Calculated properties

## ClEuO<sub>4</sub>Sb<sub>2</sub> (P4/mmm, No. 123)
r2SCAN meta-GGA results
ab-plane effective electron mass: 5.6 m_0

## Ca<sub>3</sub>N<sub>3</sub>V (Cmcm, No. 63)
r2SCAN meta-GGA results
electron effective mass m<sub>e</sub>* along the c direction: 0.80 m_0
electron effective mass along a: 1.3 m_0
electron effective mass along b: 1.4 m_0

## AgF<sub>6</sub>Rh (P2<sub>1</sub>/c, No. 14)
r2SCAN meta-GGA results
electron effective mass along b: 2.1 m_0
m<sub>e</sub>* (4° from [100]): 5.8 m_0
electron effective mass at 4° from the normal to the ab plane: 32 m_0

## CCsN<sub>5</sub> (P2<sub>1</sub>/c, No. 14)
r2SCAN meta-GGA results
electron effective mass along a: 9.9 m_0

## Tl2HgSnSe4 (I-42m)
r²SCAN+rVV10 results
ab-plane effective electron mass: 0.30 m_0
electron effective mass m<sub>e</sub>* along the c direction: 0.21 m_0

## C<sub>15</sub>H<sub>13</sub>MnNO<sub>5</sub> (P-1, No. 2)
r²SCAN+rVV10 results
effective electron mass along a direction 16° from [010]: 2.0 m_0
m<sub>e</sub>* (19° from [1−1−1]): 4.3 m_0
m<sub>e</sub>* (18° from [101]): 12 m_0

## As<sub>4</sub>Ru (P2<sub>1</sub>/c, No. 14)
r2SCAN meta-GGA results
electron effective mass along b: 0.28 m_0
electron effective mass along a: 0.58 m_0
m<sub>e</sub>* (⊥ ab): 1.9 m_0

## H<sub>4</sub>Ni<sub>5</sub>O<sub>12</sub>V<sub>2</sub> (C2/m, No. 12)
r²SCAN+U results
m<sub>e</sub>* (22° from [10−1]): 7.9 m_0
m<sub>e</sub>* (11° from [101]): 9.9 m_0
electron effective mass along b: 11 m_0

## AtKO<sub>8</sub>S<sub>2</sub> (C2/m, No. 12)
r2SCAN meta-GGA results
electron effective mass along b: 1.0 m_0
electron effective mass at 7° from the normal to the ab plane: 27 m_0

## HfLiS<sub>4</sub>Y (Imma, No. 74)
r2SCAN meta-GGA results
electron effective mass along a: 0.32 m_0
electron effective mass along b: 0.63 m_0
electron effective mass m<sub>e</sub>* along the c direction: 1.2 m_0

## NiO<sub>12</sub>P<sub>4</sub> (C2/c, No. 15)
r²SCAN+U results
conduction-band effective mass at 15° from the c axis: 8.3 m_0
electron effective mass along b: 19 m_0
CB effective mass m<sub>e</sub>* at 15° from the a* direction: 35 m_0

## C<sub>15</sub>H<sub>11</sub>N<sub>3</sub>O<sub>4</sub>S (P2<sub>1</sub>, No. 4)
r²SCAN+rVV10 results
m<sub>e</sub>* (5° from [10−1]): 1.7 m_0
m<sub>e</sub>* (24° from [101]): 3.2 m_0

## Cl<sub>8</sub>Mg<sub>3</sub>Tl<sub>2</sub> (C2/m, No. 12)
r²SCAN+rVV10 results
electron effective mass along b: 1.4 m_0
m<sub>e</sub>* (30° from [101]): 1.7 m_0
m<sub>e</sub>* (16° from [10−1]): 3.8 m_0

## KPuO2(AsO4) (P-1)
r2SCAN meta-GGA results
m<sub>e</sub>* (3° from [1−1−1]): 6.2 m_0
effective electron mass along a direction 29° from [010]: 12 m_0

## Br<sub>6</sub>CoMg<sub>2</sub> (P-31m, No. 162)
r²SCAN+U+rVV10 results
ab-plane effective electron mass: 10 m_0

## AgCeRbS<sub>3</sub> (Cmcm, No. 63)
r²SCAN+rVV10 results
electron effective mass along a: 35 m_0